DFT results

| Formula | Symmetry | Method | V/N [Å3/atom] |
|---|---|---|---|
| InAlPSb | Pmm2 | revPBE+D3(BJ) | 26 |
| Rh3Pb2Se2 | R-3m | DFT-PBE | 21 |